According to rVV10, Hf3W2Se9Te [P3m1] has a density of states within about 0.4 eV of the Fermi level of 0.338 states/eV per atom. According to HISS, TiRhCoIn [I-4m2] has a density of states within about 0.4 eV of the Fermi level of 0.262 states/eV per atom and a largest spin moment on one atom of 1.784 μB. At the r²SCAN+rVV10 level, Mn2FePd9 [P-3m1] shows a density of states within about 0.4 eV of the Fermi level of 0.673 states/eV per atom, a spin polarisation near the Fermi level of -26.53 % and a largest spin moment on one atom of 4.216 μB. At the GGA-PBEsol level, Al6N3As2Sb [Cm] (on the lattice of Ga6N3As2Sb) shows a density of states within about 0.4 eV of the Fermi level of 0.124 states/eV per atom. According to r²SCAN, MnCo3Al2 [P-3m1] (+3% uniaxial strain along [0001]) has a density of states within about 0.4 eV of the Fermi level of 0.553 states/eV per atom, a spin polarisation near the Fermi level of 33.91 % and a largest spin moment on one atom of 2.955 μB. According to GGA-PBEsol, HfV3O6 [R-3] (on the lattice of HfNb3O6) has a density of states within about 0.4 eV of the Fermi level of 0.717 states/eV per atom, a spin polarisation near the Fermi level of 80.86 % and a largest spin moment on one atom of 1.438 μB. At the r²SCAN level, HfPd3Te2Se6 [P1] (on the lattice of PtPd3Te2Se6) shows a density of states within about 0.4 eV of the Fermi level of 0.346 states/eV per atom. At the r²SCAN level, Zr2PtNiSi4 [Cmc21] (+1.5% biaxial strain in the (001) plane) shows a density of states within about 0.4 eV of the Fermi level of 0.468 states/eV per atom, an energy relative to the unstrained cell of 4.900 meV/atom and a mean in-plane stress, positive in tension of 3.294 GPa. At the LDA+U level, Ba3MnSb2O6 [P-3m1] shows a density of states within about 0.4 eV of the Fermi level of 0.227 states/eV per atom, a spin polarisation near the Fermi level of 4.80 % and a largest spin moment on one atom of 4.402 μB. According to r²SCAN+rVV10, CaNi2Pd2Al6 [Amm2] (on the lattice of CaNi2Pd2Ga6) has a density of states within about 0.4 eV of the Fermi level of 0.368 states/eV per atom. At the HSE06 level, Ti2NbMoS8 [Pmm2] (+2% uniaxial strain along [100]) shows a density of states within about 0.4 eV of the Fermi level of 0.165 states/eV per atom. At the GGA-PBEsol level, CrMnSb2O8 [Cmmm] shows a density of states within about 0.4 eV of the Fermi level of 0.250 states/eV per atom, a spin polarisation near the Fermi level of 49.77 % and a largest spin moment on one atom of 3.340 μB. According to vdW-DF-cx, ZrTi7Au2Ag2 [I4mm] (+2.25% biaxial strain in the (001) plane) has a density of states within about 0.4 eV of the Fermi level of 0.776 states/eV per atom. At the r²SCAN level, Mn4CoRh7Al4 [P-43m] shows a density of states within about 0.4 eV of the Fermi level of 0.555 states/eV per atom, a spin polarisation near the Fermi level of 50.20 % and a largest spin moment on one atom of 3.631 μB. At the GGA-PBEsol level, RuCo3Ni [Imm2] shows a density of states within about 0.4 eV of the Fermi level of 1.344 states/eV per atom and a largest spin moment on one atom of 1.620 μB. At the SOGGA level, TiNb2WCo2 [I4mm] shows a density of states within about 0.4 eV of the Fermi level of 1.117 states/eV per atom. According to vdW-DF-C09, Sc4CSeS2 [Fmmm] has a density of states within about 0.4 eV of the Fermi level of 0.369 states/eV per atom. According to GGA-PBEsol, Ir2Co3AgNi2Al8 [Amm2] (on the lattice of Ir2AgPt3Ni2Al8) has a density of states within about 0.4 eV of the Fermi level of 0.489 states/eV per atom, a spin polarisation near the Fermi level of -4.01 % and a largest spin moment on one atom of 0.486 μB. At the WC level, Fe5Co6Ga [Cmmm] (+0.75% shear strain between [001] and [010]) shows a density of states within about 0.4 eV of the Fermi level of 0.778 states/eV per atom, a spin polarisation near the Fermi level of -57.44 % and a largest spin moment on one atom of 2.741 μB. At the GGA-PBEsol level, HfMo3Se2Te6 [P3m1] (+1.2% uniaxial strain along [0001]) shows a density of states within about 0.4 eV of the Fermi level of 0.240 states/eV per atom. At the WC level, ScMn2B6 [Immm] (spins ferromagnetic) shows a density of states within about 0.4 eV of the Fermi level of 0.440 states/eV per atom, a spin polarisation near the Fermi level of 6.22 % and a largest spin moment on one atom of 0.555 μB. At the GAM level, W2Fe3P [P63/mmc] shows a density of states within about 0.4 eV of the Fermi level of 0.877 states/eV per atom, a spin polarisation near the Fermi level of -21.24 % and a largest spin moment on one atom of 2.157 μB. According to r²SCAN, Mg3WPd12 [P4/mmm] has a density of states within about 0.4 eV of the Fermi level of 0.680 states/eV per atom. At the GGA-PBEsol level, LaFeSe3 [Pnma] (no spin) shows a density of states within about 0.4 eV of the Fermi level of 1.111 states/eV per atom and an energy relative to the ferromagnetic start of 293.6 meV per Fe atom.